Simulation summary

Calculations on a sheet of HfSSe (space group C2/m) (2 layers) with r2SCAN+D3(BJ) yield a cleavage energy Ecl of 0.34 J/m^2.